Calculated properties

| Compound | Space group | System | Functional | Remark | Result | lab value |
|---|---|---|---|---|---|---|
| Ta3MnRu2 | P4/mmm | - | DFT (r2SCAN) | - | a-axis lattice constant 3.058 Å; unit-cell parameter c 9.755 Å; ρ_calc 14.56 g/cm3; mean nearest-neighbour distance 2.681 Å; minimum distance between any two atoms 2.643 Å | - |
| Hf2Au2In | P4_2/mnm | - | DFT (r2SCAN) | - | a-axis lattice constant 7.545 Å; unit-cell parameter c 6.986 Å; ρ_calc 14.46 g/cm3; mean nearest-neighbour distance 2.810 Å; Hf–neighbour distance averaged over the 14 closest atoms 3.176 Å | - |
| ordered Rb0.8K0.2H | R-3m | - | DFT (r2SCAN) | - | a-axis lattice constant 4.194 Å; unit-cell parameter c 51.47 Å | - |
| TiBi4 | C2/c | - | DFT (r2SCAN) | - | a-axis lattice constant 9.427 Å; unit cell dimension b 13.49 Å; unit-cell parameter c 5.849 Å; ρ_calc 10.05 g/cm3; mean nearest-neighbour distance 2.957 Å; angle β between the conventional lattice vectors a and c 128.3 ° | - |
| ScNb2Rh9 | P4/mmm | Pt dopant on a Rh site (site 4 of 4), 2.78% Pt | DFT (r2SCAN) | - | a-axis lattice constant 3.879 Å; unit-cell parameter c 11.64 Å; average of the 12 shortest interatomic distances from the doping site 2.758 Å; relative change in volume per atom 0.167 % | - |
| RbBaRhF6 | F-43m | - | DFT (r2SCAN) | - | a-axis lattice constant 8.253 Å | - |
| WTiSiC3 | P3m1 | - | DFT (r2SCAN) | - | a-axis lattice constant 3.177 Å; unit-cell parameter c 8.300 Å; ρ_calc 6.769 g/cm3; mean nearest-neighbour distance 1.949 Å; minimum distance between any two atoms 1.871 Å | - |
| Mg3Y3IrZn2 | P31m | - | DFT (r2SCAN) | - | a-axis lattice constant 7.247 Å; unit-cell parameter c 4.388 Å | - |
| HfTi5AlC3 | R3m | Nb dopant on a Hf site, 1 in 4 | DFT (r2SCAN) | - | a-axis lattice constant 3.060 Å; unit-cell parameter c 50.40 Å; average of the 12 shortest interatomic distances from the doping site 3.085 Å; relative change in volume per atom -0.723 % | - |
| Y2Rh3Au | R-3m | - | DFT (r2SCAN) | - | a-axis lattice constant 5.390 Å; unit-cell parameter c 13.05 Å | - |
| YCo2Zn | R3m | - | DFT-PBEsol | - | a-axis lattice constant 3.981 Å; unit-cell parameter c 14.29 Å; ρ_calc 6.914 g/cm3; mean nearest-neighbour distance 2.478 Å; minimum distance between any two atoms 2.300 Å | - |
| V4Co5Sb5 | I-4 | Zr dopant on a vanadium site, 1 in 8 | DFT (r2SCAN) | - | a-axis lattice constant 9.096 Å; unit-cell parameter c 5.788 Å; average of the 4 shortest interatomic distances from the doping site 2.560 Å; relative change in volume per atom 2.279 % | - |
| YFeSi | P4/nmm | La dopant on an Y site, 1 in 8 | DFT (r2SCAN) | - | a-axis lattice constant 4.048 Å; unit-cell parameter c 6.528 Å; average of the 10 shortest interatomic distances from the doping site 3.080 Å; relative change in volume per atom 1.619 % | - |
| Zr2O | P4_2/mnm | - | DFT (r2SCAN) | - | a-axis lattice constant 5.406 Å; unit-cell parameter c 3.291 Å; ρ_calc 6.853 g/cm3; mean nearest-neighbour distance 2.209 Å; Zr–neighbour distance averaged over the 3 closest atoms 2.273 Å | - |
| V3PtN | Pm-3m | - | DFT (r2SCAN) | - | a-axis lattice constant 3.910 Å | - |
| SrBi2O6 | P-31m | Co dopant on a Bi site, 1 in 6 | hybrid DFT (HSE06) | - | a-axis lattice constant 5.429 Å; unit-cell parameter c 5.387 Å; average of the 6 shortest interatomic distances from the doping site 1.843 Å; relative change in volume per atom -4.118 % | - |
| WRh | P4/mmm | - | DFT (r2SCAN) | - | a-axis lattice constant 2.744 Å; unit-cell parameter c 3.905 Å; ρ_calc 16.19 g/cm3; mean nearest-neighbour distance 2.744 Å; minimum distance between any two atoms 2.744 Å | - |
| Sn5Ge3Si4 | Pm | P dopant on a Si site (next to 2 Ge and 2 Si), 1 in 8 | DFT (r2SCAN) | - | a-axis lattice constant 7.311 Å; unit cell dimension b 4.251 Å; unit-cell parameter c 10.24 Å; average of the 4 shortest interatomic distances from the doping site 2.459 Å; relative change in volume per atom 0.155 % | - |
| Ca2Sb2O7 (calcium pyroantimonate) | Imma | Ir dopant on a Sb site (site 1 of 2), 1 in 8 | DFT (r2SCAN) | - | a-axis lattice constant 7.320 Å; unit cell dimension b 10.20 Å; unit-cell parameter c 7.453 Å; average of the 6 shortest interatomic distances from the doping site 1.970 Å; relative change in volume per atom -0.556 % | - |
| SrCaNiZn | R3m | - | DFT (r2SCAN) | - | a-axis lattice constant 4.189 Å; unit-cell parameter c 22.85 Å; ρ_calc 3.612 g/cm3; mean nearest-neighbour distance 2.768 Å; minimum distance between any two atoms 2.419 Å | - |
| Hf3Fe2In3 | P31m | Zn dopant on an In site, 1 in 9 | DFT (r2SCAN) | - | a-axis lattice constant 7.211 Å; unit-cell parameter c 3.225 Å; average of the 12 shortest interatomic distances from the doping site 2.987 Å; relative change in volume per atom -1.295 % | - |
| Ba2LaPd4Sn3 | C222 | Sr dopant on a Ba site, 1 in 6 | DFT (r2SCAN) | - | a-axis lattice constant 6.790 Å; unit cell dimension b 6.804 Å; unit-cell parameter c 11.12 Å; average of the 17 shortest interatomic distances from the doping site 3.654 Å; relative change in volume per atom -0.615 % | - |
| Y2PtZn3 | Pmm2 | Cd dopant on a Zn site (next to 2 Pt and 1 Zn), 1 in 24 | DFT (r2SCAN) | - | a-axis lattice constant 3.597 Å; unit cell dimension b 4.406 Å; unit-cell parameter c 7.617 Å; average of the 3 shortest interatomic distances from the doping site 2.673 Å; relative change in volume per atom 0.668 % | - |
| Ta4CoNi | Cmme | - | DFT (r2SCAN) | - | a-axis lattice constant 4.905 Å; unit cell dimension b 8.701 Å; unit-cell parameter c 8.668 Å; ρ_calc 15.11 g/cm3; mean nearest-neighbour distance 2.550 Å; Ta–neighbour distance averaged over the 15 closest atoms 2.978 Å | - |
| Cu5Sb | C2/m | - | DFT (r2SCAN) | - | a-axis lattice constant 8.186 Å; unit cell dimension b 3.758 Å; unit-cell parameter c 5.470 Å; ρ_calc 9.066 g/cm3; mean nearest-neighbour distance 2.528 Å; angle β between the conventional lattice vectors a and c 106.9 ° | Cu5Sb (horsfordite): density 8.81 g/cm³ |
| TiMo3S2Te6 | P3m1 | - | r2SCAN+rVV10 | - | a-axis lattice constant 3.477 Å; unit-cell parameter c 27.39 Å | - |
| MnPtSe4 | C2/m | - | r2SCAN+rVV10 | not the ground state | a-axis lattice constant 12.58 Å; unit cell dimension b 3.668 Å; unit-cell parameter c 6.322 Å | - |
| TaW2Mo2Si10 | I4/mmm | Sn dopant on a Si site (next to 5 Si, 1 Ta and 4 W), 5% Sn | DFT (r2SCAN) | - | a-axis lattice constant 3.237 Å; unit-cell parameter c 39.84 Å; average of the 10 shortest interatomic distances from the doping site 2.736 Å; relative change in volume per atom 2.358 % | - |
| TaW5Mo | Fmm2 | vanadium dopant on a W site (site 1 of 5), 20% V | DFT (r2SCAN) | - | a-axis lattice constant 3.155 Å; unit cell dimension b 4.507 Å; unit-cell parameter c 31.00 Å; average of the 8 shortest interatomic distances from the doping site 2.688 Å; relative change in volume per atom -2.261 % | - |
| ordered In0.4Al0.6P0.4As0.6 | Cm | - | DFT (r2SCAN) | - | a-axis lattice constant 13.45 Å; unit cell dimension b 4.078 Å; unit-cell parameter c 9.989 Å | - |
| cubic Laves phase TiCo2 | - | La dopant on a Ti site, 1 in 8 | DFT (r2SCAN) | - | a-axis lattice constant 6.674 Å; average of the 16 shortest interatomic distances from the doping site 2.929 Å; relative change in volume per atom 4.444 % | - |
| YPt2Cu | P4/mmm | Ag substituting for Pt, 1 in 16 | DFT (r2SCAN) | - | a-axis lattice constant 4.125 Å; unit-cell parameter c 3.955 Å; average of the 12 shortest interatomic distances from the doping site 2.907 Å; relative change in volume per atom 0.826 % | - |